With r²SCAN+rVV10 with HSE06 band edges, we obtain for 4H SiC (0001)A/ZrO2 (111) [Fm-3m] a valence band offset (SiC relative to ZrO2) of 0.868 eV and a conduction band offset (SiC relative to ZrO2) of -0.986 eV. With r2SCAN, we obtain for the (0001) surface plane of CsK2YNb2O8 [P-3m1, trigonal] an ionization energy of 6.26 eV. Calculations on monolayer Sb2Te3 on Sb(01-12) with r²SCAN+rVV10 with HSE06 band edges (remark: this method failed a lab check: a barrier's change between two contacts, against spectra) yield an Ec − EF at the interface of -0.159 eV and an EF − Ev at the interface of 0.893 eV. Calculations on a PtSb (10-10) [P63/mmc]/BaTiO3 (010) [Amm2] Schottky contact with r²SCAN+rVV10 with HSE06 band edges (remark: this method failed a lab check: a barrier's change between two metals on one substrate) yield an Ec − EF at the interface of 0.619 eV and an EF − Ev at the interface of 2.90 eV.